Calculated properties

When Y on Ge's site next to interstitial H in alpha-quartz GeO2 (P3121) (charge 0, atom: Y with 4 O at 2.07 to 2.30 Å, part of the defect) is calculated with PBEsol ΔSCF on r2SCAN geometries (remark: such values missed their lab check, which had only other elements), the Y 3d core-level binding energy shift relative to substitutional Y on the Ge site in charge state -1 is 1.20 eV.

We ran r2SCAN with HSE06 band edges on the point defect Ar_i in trigonal YOF (with the pure elements as reservoirs) (remark: a lower state may be missing; not checked against measurements) and found that its midgap formation energy is 4.66 eV and its favoured charge state with the Fermi energy at the middle of the band gap is 0.00 e.

When one impact of a neutral 50 eV Ar atom on hydroxylated monoclinic HfO2(-111), with 2.3 terminal OH, 2.3 bridging OH and 2.3 H2O per nm² (incident along the normal, aimed at a point 0.1 Å from the highest Hf atom, on a line that passes 1.78 Å from O 1.0 Å below the top and 0.10 Å from Hf 2.1 Å below the top, slab at 0 K, depths below the host's highest atom, negative above it) is calculated with r2SCAN molecular dynamics (remark: the pseudopotentials make the closest collision's repulsion too high; one trajectory, not a mean), the projectile depth after 26.8 fs is 0.65 Å, the projectile depth after 34.1 fs is -0.03 Å, the projectile depth after 40.6 fs is -0.67 Å, the projectile depth after 47 fs is -1.31 Å and the projectile depth after 53.4 fs is -1.96 Å.

We ran r2SCAN with half a core hole on an O atom (neighbours Ga at 1.85 Å (which has 4 O), Ga at 1.92 Å (4 O), Ga at 1.97 Å (4 O); 1.42 Å from the defect) at an O vacancy (charge +2; the missing O was bonded to 3 Ga; nearest metals Ga at 2.0 Å, Ga at 2.2 Å, Ga at 2.2 Å, Ga at 3.1 Å and Ga at 3.6 Å) in amorphous Ga-Zn-O with Ga:Zn = 5:1 (1 eV broadening, energy scale calibrated to ZnO's measured peak) (remark: not checked against measurements; a learned potential made the glass) and found that its O K-edge XAS peak cross-section (1st of 3 peaks) is 1.19 Mb, its X-ray absorption cross-section σ at the 2nd of 3 O K-edge peaks is 0.92 Mb and its peak absorption cross section σ_peak at the oxygen K edge (3rd peak out of 3) is 0.75 Mb.

When an O atom (bonded to 2 Si at 1.64 to 1.66 Å with an angle of 137°; 1.7 Å from the defect's centre; 1.9 Å into the amorphous SiO2 from the interface) at a Si dangling bond (backed by two O and one Si) (charge 0; spin moment 1 μB; 1.4 Å into the amorphous SiO2 from the interface) in a stack of (111)Si/SiO2 structure is calculated with PBEsol ΔSCF on HSE06 geometries (remark: atoms' shifts narrowly missed their lab check; one small model of the interface), the initial-state component of the O 1s CLS vs. the same atom in the defect-free cell is 0.19 eV and the O 1s ΔBE, final-state part (with defect minus without, same atom) is -0.35 eV.

When an O atom (bonded to 1 In, 1 Ga and 1 Zn; 3.43 Å from the defect) at an O vacancy holding one H (charge -1; as H on metal; the missing O was bonded to 2 Ga and 2 Zn; nearest metals Ga at 1.6 Å, Zn at 1.7 Å, Zn at 2.0 Å, Ga at 2.5 Å and Zn at 3.4 Å) in amorphous InGaZnO4 (cooled at 3 K/ps) is calculated with r²SCAN (remark: such values missed their lab check; a learned potential made the glass; it may ionize in a larger cell; metals trap two of the electrons, and in HSE06 such forms are almost never as stable as charge +1), the C_Q (e²qQ/h) of ¹⁷O is 5.50 MHz and the quadrupolar asymmetry is 0.30.

We ran PBEsol ΔSCF on r2SCAN+rVV10 geometries on a surface Ta atom (bonded to H and 3 N, and to N and C of the adsorbate; level with the adsorbate-free surface's top heavy atom; one of 2 alike) beside reacted SiMe2(NMe2)2 (split into C4H12NSi (on Ta) and C2H6N (on Ta)) on bare θ-TaN(0001), ending in Ta (coverage 1.12 per nm²) (remark: its lab check passed, but had no case like this; the surface is metastable, as it has a lower form; other products may be lower) and found that its Ta 4f7/2 binding energy shift relative to the substrate peak is -0.46 eV.

We ran r2SCAN ΔSCF on r2SCAN+rVV10 geometries on a Hf atom (in a molecule with no bond to the surface; bonded to 4 N) of intact adsorbed Hf(NMe2)4 on β-Si3N4(0001) with 6.0 NH2 and 6.0 NH per nm² (coverage 0.67 per nm²) (remark: not checked against measurements; less sure for a transition metal in a compound) and found that its Hf 4f7/2 CLS (reference: Hf bonded to 4 N in gas-phase TDMAHf) is -0.59 eV, its initial-state part of the Hf 4f7/2 binding-energy shift relative to Hf bonded to 4 N in gaseous Hf(NMe2)4 is 0.14 eV and its ΔE_FS, final-state Hf 4f7/2 shift relative to Hf with 4 N neighbors in free Hf[N(CH3)2]4 is -0.73 eV.

When CHC(C)CC on the Al/Ru-terminated (110) surface of RuAl is calculated with rev-vdW-DF2, the shortest C–Ru bond length between adsorbate and surface is 1.98 Å, the shortest C–Al bond length between adsorbate and surface is 2.10 Å, the longest C-C bond length in the adsorbate is 1.52 Å and the adsorbate C–H bond length is 1.10 Å.

We ran optB88-vdW//rev-vdW-DF2 on the reaction 5 Mo(N(CH3)2)4(g) + Si3H8(g) → Mo5Si3(s) + 14 HN(CH3)2(g) + 6 CH3NCH2(g) (remark: this method missed its lab check, putting depositions too far uphill) and found that its reaction energy (electronic) is -2.75 eV, its reaction free energy at 200 °C with each gas at 1 bar is -12.60 eV, its reaction free energy at 300 °C with each gas at 1 bar is -14.68 eV and its reaction free energy at 400 °C with each gas at 1 bar is -16.72 eV.

We ran HISS on Ga on Al's site near the interface of amorphous Al2O3 on amorphous In3GaZn2O8 (4.4 Å into the amorphous Al2O3 from interface 2, at a site bonded to 5 O, Fermi level at the VBM of amorphous In3GaZn2O8, against α-Ga and fcc Al) (remark: one site in one model; a hybrid's energy for a metal is a doubtful reference; not checked against measurements) and found that its formation energy of the 0 charge state is 3.11 eV.

We ran PBEsol on rescaled r2SCAN geometries on a freestanding 2.99 nm (0001) film of Cu2Al3 (P-3m1) (30 atomic layers, both faces Al-terminated and cut 0.95 Å above the next Cu layer) (remark: this method missed its lab check on elements' work functions; run without spin, though it may be magnetic) and found that its WF is 4.31 eV.

We ran PBEsol ΔSCF on r2SCAN+rVV10 geometries on a surface Si atom (bonded to 3 Si, and to Zr of the adsorbate; 0.1 Å below the adsorbate-free surface's top heavy atom; one of 2 alike) beside intact adsorbed Zr(NEtMe)4 on bare Si(100), with buckled dimers (p(2×2)) (coverage 0.42 per nm²) (remark: its lab check passed, but had no case like this; partly dissociated, with a bond stretched by over 18%) and found that its E_B(Si 2p3/2) (adsorbate-free surface E_vac = 0, calibrated to one experimental line) is 103.66 eV and its Si 2p3/2 binding energy shift relative to the substrate peak is -0.68 eV.

We ran HSE06-D3(BJ)//r2SCAN+rVV10 on the reaction O-SnBr3* + NH3 → O-SnBr2(NH2)* + HBr (co-reactant's ligand exchange; following O-H* + SnBr4 → O-SnBr3* + HBr; the grafted Sn is bonded to one O of the surface) on (101) face of α-cristobalite (SiO2) bearing 4.9 single silanols (≡Si–OH) per square nanometre (1.63 nm² cell) (remark: r2SCAN+rVV10 missed its lab check on barriers) and found that its E_act (adsorbed reactants → TS) is 1.50 eV, its ΔE‡ relative to separated reactants is 0.29 eV, its reverse activation energy relative to the adsorbed products is 0.03 eV and its effective barrier with desorption included (largest climb from any state to a later one along the reaction path) is 1.97 eV.

When polar orthorhombic (Pca21) Hf0.5Zr0.5O2 with Sn on 6.25% of the cation sites (clamped to the polar phase's (111) plane at 0% biaxial strain, in its own lowest orientation, one quasi-random Hf15Zr15Sn2O64 cell) is calculated with r2SCAN+rVV10, the effective coordination number of Sn is 6.5, the mean bond length around Sn is 2.114 Å, the effective coordination number of Hf is 6.8, the mean bond length around Hf is 2.132 Å, the effective coordination number of Zr is 6.8 and the mean bond length around Zr is 2.145 Å.

We ran r²SCAN on the B-for-C substitution in the near-interface region of SiO2 on polar-oriented 4H-SiC (6.4 Å into the 4H-SiC from interface 1, the Si face, (0001), of 4H-SiC against SiO2) (remark: one site in one model; shallow levels aren't counted) and found that its lowest-formation-energy charge state with the Fermi level at the valence band edge of 4H-SiC is 0.00 e and its q(E_F = E_C), 4H-SiC is -1 e.

When Zr migration by the vacancy mechanism in TaB2 (P6/mmm) (on Ta's site, paired with a vacancy of Ta) is calculated with optB86b-vdW on r2SCAN geometries (remark: not checked against measurements; activation energies built on it missed their lab check), the in-plane migration barrier, (001) plane is 6.24 eV, the E_m (3D), upper bound is 9.18 eV and the E_saddle,max (solute hops) − E_min (solute–vacancy pair) is 6.24 eV.

We ran DD-RSH-CAM on the point defect K_i in cubic CeO2 (remark: a lower state may be missing; this method missed its lab check on levels) and found that its zero-phonon line (ZPL) for hole capture at q = 0 is 3.36 eV, its relaxation energy for hole capture in charge state 0 is 1.02 eV, its mean phonon energy of the q → q + 1 hole-capture transition with q = 0 is 64 meV, its lower limit of the Huang-Rhys parameter for hole capture at q = 0 is 15.8, its crossing-point barrier for nonradiative multiphonon hole capture by the center in charge state 0 is 1.35 eV and its emission peak energy for radiative hole capture in charge state 0 is 2.34 eV.

When the F-43m InSb host with nitrogen incorporated at 3.12% of the antimony lattice positions (4.5×10²⁰ cm⁻³) (periodic array of neutral dopants, at the undoped r2SCAN+rVV10 lattice, no spin-orbit coupling) is calculated with LAK on r2SCAN geometries (remark: the same calculation in HSE06 missed its lab check; the doped cell's gap is inverted; the doped cell is a semimetal), the computed dopant-induced band-gap change ΔE_g between host-derived band edges is -0.551 eV.

We ran r²SCAN on an In atom (bonded to 5 O; 3.06 Å from the defect) at interstitial H (charge -1; as H on metal; nearest metals Ga at 1.6 Å, Ga at 2.0 Å, Ga at 2.9 Å, Ga at 3.0 Å and In at 3.1 Å) in amorphous In-Ga-O with In:Ga = 1:2 (remark: not checked against measurements; a learned potential made the glass; usually not the lowest form at this charge; without the cell's charged background, about 0.2 eV higher per unit of positive charge; with the core hole its sign may differ) and found that its initial-state ΔBE(In 1s) vs. the In mean in the defect-free film is -0.36 eV and its In 1s binding energy shift in the initial-state approximation, relative to the same atom without the defect is -0.03 eV.

When a nearest-neighbor Sc_Al–Hf_Al pair in w-AlN (charge -1, spin 1, about Cs symmetry, nucleus: N with 2 Al at 1.80 Å, 1 Hf at 2.05 Å and 1 Sc at 2.15 Å, 2.05 Å from the atom with the most spin) is calculated with DD-PBE0 on HSE06 geometries, the a_iso(¹⁴N) is -1.63 MHz, the ¹⁴N anisotropic hyperfine constant b (A∥ = a + 2b) is -0.85 MHz, the quadrupolar coupling constant C_Q for nitrogen-14 is -0.72 MHz and the net spin within the atom's Voronoi cell is 0.097 electrons.

We ran HSE06 on an O vacancy with added S near the interface of HfO2/SiO2 on Si0.75Ge0.25(001) strained to Si (0.1 Å into the amorphous SiO2 from interface 1, the upper (001) face of Si0.75Ge0.25 against SiO2) (remark: one site in one model) and found that its net magnetic moment (spin only) in charge state 0 is 0.00 μ_B, its shortest bond length of the S atom, to Si, charge state 0 is 2.106 Å and its atomic charge of S in the intrinsic atomic orbital basis, charge state 0 is -0.40 e.

When polar orthorhombic (Pca21) ZrO2 with La on 3.12% of the cation sites and V on 3.12% of the cation sites (stress-free, one quasi-random Zr30LaVO64 cell) is calculated with LDA, the mean strain-clamped static permittivity, electronic plus ionic is 28.7, the static dielectric constant along the long a axis at fixed strain is 25.1, the low-frequency dielectric constant along [010], clamped cell is 30.3 and the static dielectric constant along the polar c axis at fixed strain is 30.6.

We ran ωB97M-V/SMD//B3LYP-D4 with no outer waters and a literature proton hydration energy on the aqueous equilibrium [Mn(C2HO4)(H2O)4]⁺ ⇌ [Mn(C2O4)(H2O)4] + H⁺ (ligand, in any protonation state: oxalate) (remark: this method missed its lab check; the method's mean absolute error on like measurements is 4.1 log units) and found that its ionisation constant pKa at 25 °C is -1.4 and its standard free energy of reaction (ΔG°_r, 25 °C) is -8.1 kJ mol⁻¹.

We ran PBEsol on r2SCAN geometries on an extra W atom in fluorosilicate glass (SiOF) with 7% F (charge +1, Fermi level at mid-gap, mean over cells' lowest sites) (remark: not checked against measurements; the glass is a bond-switching model) and found that its heat of solution relative to bulk W is 6.62 eV and its solution energy relative to a free tungsten atom is -2.53 eV.

When Rh on Al's site in α-Al2O3 (R-3c) (charge +2, spin 1, about C1 symmetry, nucleus: Rh with 6 O at 1.84 to 1.98 Å, part of the defect and with the most spin) is calculated with r2SCAN on HSE06 geometries, the net spin within the atom's Voronoi cell is 1.048 electrons.

We ran rev-vdW-DF2//r2SCAN+rVV10 on the reaction Fe* + 3 F* + Hhfac(g) → Fe vacancy + FeF2(hfac)(g) + HF(g) at a top Fe atom (originally bonded to 5 F) on FeF3(01-12) at its fivefold site (1.33 nm² cell) (remark: r2SCAN+rVV10 missed its lab check on which materials etch) and found that its overall reaction energy, normalized per atom removed is 3.19 eV.

When an O atom (bonded to 1 Ga and 2 Zn at 1.80 to 1.98 Å) in amorphous InGaZnO_x (In/Ga/Zn molar ratio 1/3/2) (defect-free, quenched sample 8) is calculated with LAK on r2SCAN geometries (remark: such values missed their lab check; a learned potential made the glass), the C_Q (e²qQ/h) of ¹⁷O is 4.16 MHz.

We ran PBEsol on a random distribution of F on the W sublattice of W (Im-3m) (3.0 per 100 lattice sites) (remark: many defects may have changed form on relaxing) and found that its ρ_calc is 19.2 g/cm3 and its relative volume difference from the pristine crystal with the same number of sites (uncertain by 0.5 percentage points or more) is -0.4 %.

We ran r²SCAN on Ti diffusion along the Σ5 (210)[001] symmetric tilt grain boundary in fcc Ir (remark: this method missed its lab check) and found that its segregation energy referenced to the solute's lowest-energy site in bulk Ir (negative values favor segregation) is -0.12 eV.

We ran r2SCAN with a full core hole on an O atom (neighbours Ga at 1.80 Å (which has 4 O), Zn at 2.07 Å (5 O), In at 2.12 Å (5 O)) in amorphous InGaZnO_x (In/Ga/Zn molar ratio 2/1/1) (defect-free, quenched sample 6, 1 eV broadening, energy scale calibrated to ZnO's measured peak) (remark: such values missed their lab check; a learned potential made the glass) and found that its O K-edge onset energy (σ = 0.25 Mb) is 531.75 eV, its center of gravity of the O K-edge absorption from 528 to 548 eV is 538.25 eV, its position of the 1st of 2 absorption peaks at the O K edge is 534.5 eV and its O K-edge photoabsorption peak location (no. 2 of 2) is 538.4 eV.

When the O atom (of those within 4 Å) whose 1s level changes most at an O vacancy (charge 0) in amorphous Ga-Zn-O with Ga:Zn = 1:5 is calculated with r²SCAN (remark: such values missed their lab check; a learned potential made the glass; some sites include a lasting rearrangement of the glass), the unsigned ¹⁷O QCC (C_Q), avg. of 28 sites is 3.42 MHz, the minimum magnitude of the ¹⁷O quadrupolar coupling constant C_Q over 28 sites is 1.63 MHz, the largest absolute ¹⁷O quadrupole coupling constant C_Q among 28 sites is 5.43 MHz, the standard deviation (1σ) of the magnitude of the ¹⁷O quadrupolar coupling constant C_Q over 28 sites is 0.99 MHz, the absolute value of C_Q(¹⁷O), averaged over the 8 sites with 1 Ga + 2 Zn coordination is 4.24 MHz and the absolute value of C_Q(¹⁷O), averaged over the 6 sites with 1 Ga + 3 Zn coordination is 3.05 MHz.